TaAsO5 [P4/nmm], -3.6% uniaxial strain parallel to [110] by DFT (r2SCAN) → static k value 13
InYS2 [R-3m] by PET-OMAD-S (machine-learned potential) → GH 26.27 GPa, E_Hill 66.60 GPa, c11 83.64 GPa, c12 24.35 GPa, c13 31.08 GPa, c33 90.86 GPa
InEr3C [Pm-3m], at the lattice parameters of Er3InO by DFT-PBEsol → DOS spin polarization near EF -80.67 %, maximum local spin moment 2.652 μB
Pt6InSi [P4/mmm] by DFT (LDA) → calculated bandgap energy 0.0 eV